- Au2ZnSiO4 (I-4): PBEsol lowest optical phonon at the zone centre (negative if imaginary) -114.0 cm⁻¹